Computed values

## LaBi3 (Pm-3m), (111) surface, 11.6 Å film
LDA (VWN) results
DOS near EF (about ±0.2 eV): 0.658 states/eV per atom